DFT results

[HSE06+D3] Cl₄Os [#65], (001) biaxial strain, ε = +2%: maximum spin magnetic moment on a single atom = 1.476 μB, energy relative to the unstrained structure = 0.540 meV atom⁻¹, mean in-plane normal stress in the tension-positive convention = 0.319 GPa
[DFT (LDA)] Cl₄MnRb₂ [#139]: magnetization M = 0.7 μB/atom
[DFT-r2SCAN] Ba4WSnO8 [P4/mmm]: E_f = -2.7 eV atom⁻¹
[r²SCAN+rVV10] Mo₂Se₂TaTe₄ [#156], using the Mo₂VSe₂Te₄ cell parameters: mean nearest-neighbour (NN) spacing = 2.676 Å, Ta-site bond length averaged over the 6 nearest neighbours = 2.603 Å
[DFT-PBEsol] AsMnOSc [#129], AFM ↑↓↑↓: magnetization M = 0.0 μB/atom
[rev-vdW-DF2] GaSbSe [Cm], at 1 GPa: cell volume per atom = 28 Å³ per atom
[DFT (LDA)] RhTeBr [P3m1]: E_f = -0.6 eV atom⁻¹
[DFT-HSE06] Ge₂Se₃Sr [#71]: theoretical smallest direct gap = 1.480 eV
[PET-OMat-S (machine-learned potential)] Cu₇In [#225]: longitudinal sound velocity v_l (polycrystalline) = 4.445 km/s, polycrystalline transverse sound velocity = 2.130 km/s, Θ_D (elastic) = 302.5 K
[DFT-PBEsol] GeSi₂ [#164], (0001) biaxial strain, ε = -2.4%: cell volume per atom = 20 Å³ per atom
[DFT-PBEsol] C₆Ta₅ [#65] (remark: doubtful: the cells may differ in a second way, such as a distortion that only some of them made, so their differences needn't come from the stated change): cell volume per atom = 12 Å³ per atom
[vdW-DF3-opt2] HfMo₄N₂Si [#187]: E_f = -0.2 eV atom⁻¹